Calculations on ScVSi2 in Pmc21, No. 26 with PBEsol yield a largest V–ligand distance in the first coordination shell of 2.722 Å.
With PBE+D3(BJ), we obtain for VW2NbS8 in Pmm2, No. 25 ((010) biaxial strain, ε = +1.5%) a largest V–ligand distance in the first coordination shell of 2.394 Å and a strain perpendicular to the (010) plane of -0.463 %.
Calculations on TaVO5 in P21/m (-2% biaxial strain in the (100) plane) with PBE yield a largest V–ligand distance in the first coordination shell of 1.994 Å and a strain perpendicular to the (100) plane of 2.243 %.
Calculations on ZrTaVSi6 in P2, No. 3 ([010] axis strained uniaxially by +1.5%) with r²SCAN yield a largest V–ligand distance in the first coordination shell of 2.837 Å and an average transverse strain of -0.232 %.
With PBEsol, we obtain for Ti3VO8 in Cmmm, No. 65 ((001) biaxial strain, ε = +1.2%) a largest V–ligand distance in the first coordination shell of 1.966 Å and a strain perpendicular to the (001) plane of -0.757 %.
With PBEsol, we obtain for NbWV2O8 in Cmm2 (+1.2% biaxial strain in the (100) plane) a largest V–ligand distance in the first coordination shell of 2.180 Å and a strain perpendicular to the (100) plane of -0.568 %.
With PBEsol, we obtain for VSe in Cmcm, No. 63 (at a pressure of 8 GPa) a largest V–ligand distance in the first coordination shell of 2.504 Å and a dilatation ΔV/V of -7.621 %.
Calculations on VSnSe4 in P2/m (-1.5% uniaxial strain along [010]) with rVV10 yield a largest V–ligand distance in the first coordination shell of 2.551 Å and an average transverse strain of 0.577 %.
Calculations on Ti2NbVO8 in C2/m, No. 12 (at a pressure of 6 GPa) with PBE yield a largest V–ligand distance in the first coordination shell of 1.988 Å and a dilatation ΔV/V of -2.680 %.
With PBEsol, we obtain for Nb2TiVO8 in Cm (+1.5% uniaxial strain along [010]) a largest V–ligand distance in the first coordination shell of 2.182 Å and an average transverse strain of -0.604 %.
Calculations on ordered Hf0.5Ti0.5VO4 in Cmm2, No. 35 ((010) biaxial strain, ε = -1%) with r²SCAN yield a largest V–ligand distance in the first coordination shell of 2.004 Å and a strain perpendicular to the (010) plane of 0.505 %.
Calculations on CrVO4-type PVO4 in Cmcm (-2.4% uniaxial strain along [100]) with PBE (remark: not the ground state) yield a largest V–ligand distance in the first coordination shell of 2.100 Å and an average transverse strain of 0.995 %.
Calculations on beta-Li3VO4 with PBEsol yield a largest V–ligand distance in the first coordination shell of 1.720 Å.
With r²SCAN, we obtain for Ta2W3VC6 in Cm (-1% biaxial strain in the (010) plane) a largest V–ligand distance in the first coordination shell of 2.211 Å and a strain perpendicular to the (010) plane of 0.370 %.
With PBE, we obtain for Ti3VB4 in Pm, No. 6 ((001) biaxial strain, ε = +3%) a largest V–ligand distance in the first coordination shell of 2.326 Å and a strain perpendicular to the (001) plane of -1.381 %.
With PBE, we obtain for TaVN2 in Imm2 (-4.5% uniaxial strain along [010]) a largest V–ligand distance in the first coordination shell of 2.190 Å and an average transverse strain of 0.846 %.
With PBE, we obtain for WVO4 in Cmmm (-2.4% uniaxial strain along [100]) a largest V–ligand distance in the first coordination shell of 2.001 Å and an average transverse strain of 0.599 %.
With PBE, we obtain for Nb3VO8 in P2/m, No. 10 ((001) biaxial strain, ε = -1.5%) a largest V–ligand distance in the first coordination shell of 2.005 Å and a strain perpendicular to the (001) plane of 1.770 %.
With r²SCAN, we obtain for MoV3O8 in C2/m, No. 12 ((001) biaxial strain, ε = +0.75%) a largest V–ligand distance in the first coordination shell of 1.988 Å and a strain perpendicular to the (001) plane of -0.904 %.
Calculations on β1-V2H ((001) biaxial strain, ε = +3%) with PBEsol yield a largest V–ligand distance in the first coordination shell of 1.776 Å and a strain perpendicular to the (001) plane of -2.712 %.
Calculations on ordered Ta0.5Nb0.5VN2 in Pm, No. 6 ([100] axis strained uniaxially by +0.75%) with PBE yield a largest V–ligand distance in the first coordination shell of 2.244 Å and an average transverse strain of -0.167 %.
With PBE, we obtain for VMo2Si6 in Fmmm, No. 69 ((100) biaxial strain, ε = +1.5%) a largest V–ligand distance in the first coordination shell of 2.667 Å and a strain perpendicular to the (100) plane of -0.500 %.
Calculations on CoV2S2Se2 in Cm, No. 8 ((001) biaxial strain, ε = +1%) with LDA yield a largest V–ligand distance in the first coordination shell of 2.802 Å and a strain perpendicular to the (001) plane of -0.588 %.
With PBE, we obtain for Ag4AlVO6 in F222, No. 22 ([010] axis strained uniaxially by +2%) a largest V–ligand distance in the first coordination shell of 2.021 Å and an average transverse strain of -0.509 %.
With PBEsol, we obtain for Sc2TaVAl2As2 in Pm, No. 6 (at a pressure of 3 GPa) a largest V–ligand distance in the first coordination shell of 2.857 Å and a dilatation ΔV/V of -2.319 %.
With PBEsol, we obtain for WTiV2Si4 in Pmm2, No. 25 ((100) biaxial strain, ε = -0.75%) a largest V–ligand distance in the first coordination shell of 3.052 Å and a strain perpendicular to the (100) plane of 0.976 %.
Calculations on VNbO4 in Cmmm, No. 65 with PBE yield a largest V–ligand distance in the first coordination shell of 2.023 Å.
Calculations on VSnS4 in P2/m, No. 10 ([001] axis strained uniaxially by -0.8%) with PBE+D3(BJ) yield a largest V–ligand distance in the first coordination shell of 2.394 Å and an average transverse strain of 0.259 %.
Calculations on beta-Mn2V2O7 in C2/m, No. 12 ([010] axis strained uniaxially by +2.4%) with PBE yield a largest V–ligand distance in the first coordination shell of 1.806 Å and an average transverse strain of -0.856 %.
Calculations on V3Se4 in C2/m, No. 12 ((001) biaxial strain, ε = +1%) with PBEsol yield a largest V–ligand distance in the first coordination shell of 2.799 Å and a strain perpendicular to the (001) plane of -0.489 %.
With r²SCAN, we obtain for VMo2NbO8 in Pmmm (remark: doubtful) a largest V–ligand distance in the first coordination shell of 1.974 Å.
With PBEsol, we obtain for ScVMo2 in P2/m, No. 10 ((010) biaxial strain, ε = +3%) a largest V–ligand distance in the first coordination shell of 3.281 Å and a strain perpendicular to the (010) plane of -3.412 %.